Calculated properties

| Formula | Space group | System | Method | Remark | Result |
|---|---|---|---|---|---|
| RbKNb₂O₆ | P4/mmm | - | TPSS | doubtful | harmonic average of the effective mass of holes over crystal directions 1.441 m_0 |
| ScInO₃ | R32 | +2% biaxial strain in the (0001) plane | revPBE | - | harmonic average of the effective mass of holes over crystal directions 3.073 m_0 |
| Cd₃Mg₃SSe₅ | P3m1 | - | DFT-PBEsol | - | harmonic average of the effective mass of holes over crystal directions 0.394 m_0; polycrystalline shear modulus in the Voigt-Reuss-Hill approximation 14.90 GPa; VRH-averaged elastic modulus E 40.74 GPa; C11 72.81 GPa; C12 44.07 GPa |
| SnBr₂ | Pnma | -3.6% biaxial strain in the (001) plane | vdW-DF-C09 | - | harmonic average of the effective mass of holes over crystal directions 0.594 m_0; E_strain 8.323 meV/atom; direction-averaged in-plane stress σ_ip (positive for tension) -1.240 GPa |
| Cd₃HgZn₂S₆ | Cm | +1.2% uniaxial strain along [100] | RPBE | - | harmonic average of the effective mass of holes over crystal directions 0.394 m_0 |
| LaHO₂ | P2₁/m | -1.5% biaxial strain in the (001) plane | DFT-PBEsol | - | harmonic average of the effective mass of holes over crystal directions 2.994 m_0; E_strain 3.111 meV/atom; direction-averaged in-plane stress σ_ip (positive for tension) -2.362 GPa |
| Mg2TiGeO6 | R3 | +0.5% biaxial strain in the (0001) plane | DFT-PBE | - | harmonic average of the effective mass of holes over crystal directions 1.628 m_0; E_strain 0.529 meV/atom; direction-averaged in-plane stress σ_ip (positive for tension) 1.957 GPa |
| cubic BaTiO₃ | - | +2% uniaxial strain along [111] | DFT-PBEsol | doubtful | harmonic average of the effective mass of holes over crystal directions 1.143 m_0 |
| ZrBr4 | P2/c | - | rev-vdW-DF2 | doubtful | harmonic average of the effective mass of holes over crystal directions 1.127 m_0 |
| Al₃P₂As | Pmm2 | +3.6% shear strain between [001] and [100] | DFT (LDA) | - | harmonic average of the effective mass of holes over crystal directions 0.299 m_0 |
| Al₃B₃N₅As | Amm2 | - | DFT (LDA) | doubtful | harmonic average of the effective mass of holes over crystal directions 1.107 m_0 |
| SnGeSSe | - | free-standing 2D crystal, -1% uniaxial strain along a shortest lattice vector | DFT-PBEsol | - | harmonic average of the effective mass of holes over crystal directions 0.206 m_0; E_strain 0.443 meV/atom; uniaxial stress as force per unit width (positive for tension) -0.632 N/m |
| ScPb₂NbO₆ | Amm2 | - | DFT-r2SCAN | - | harmonic average of the effective mass of holes over crystal directions 0.619 m_0 |
| CdMnS₂ | R-3m | - | DFT-PBE | doubtful: the gap is so narrow that the bands may be inverted | harmonic average of the effective mass of holes over crystal directions 0.568 m_0 |
| Sn2S3Se | Ima2 | - | PBE+D3 | doubtful | harmonic average of the effective mass of holes over crystal directions 0.827 m_0 |
| AlNbO₄ | P-4m2 | at 6 GPa | DFT-PBE | doubtful | harmonic average of the effective mass of holes over crystal directions 1.057 m_0 |
| ordered AlAs₀.₅Sb₀.₅ | P-4m2 | - | DFT (LDA) | - | harmonic average of the effective mass of holes over crystal directions 0.177 m_0; polycrystalline shear modulus in the Voigt-Reuss-Hill approximation 36.78 GPa; VRH-averaged elastic modulus E 92.61 GPa; C11 120.3 GPa; C12 25.20 GPa |
| In₄BP₅ | Cm | +1% biaxial strain in the (001) plane | DFT-PBE | doubtful: the gap is so narrow that the bands may be inverted | harmonic average of the effective mass of holes over crystal directions 0.118 m_0 |
| YScGa₂O₆ | P2₁/c | -2% biaxial strain in the (001) plane | DFT-PBEsol | - | harmonic average of the effective mass of holes over crystal directions 1.179 m_0; E_strain 8.378 meV/atom; direction-averaged in-plane stress σ_ip (positive for tension) -5.476 GPa |
| HAlO₂ | - | free-standing 2D crystal | DFT-PBEsol | - | harmonic average of the effective mass of holes over crystal directions 0.750 m_0 |
| AgBiF₄ | R-3m | on the lattice of NaBiF4 | PBE+D3 | doubtful | harmonic average of the effective mass of holes over crystal directions 3.606 m_0 |
| SnCdO2 | P4mm | - | DFT-PBEsol | - | harmonic average of the effective mass of holes over crystal directions 0.685 m_0 |
| SnSi3Se8 | P-4 | - | DFT (LDA) | doubtful | harmonic average of the effective mass of holes over crystal directions 0.525 m_0 |
| Li₂CdSiSe₄ | I-4 | - | DFT-PBEsol | - | harmonic average of the effective mass of holes over crystal directions 0.918 m_0 |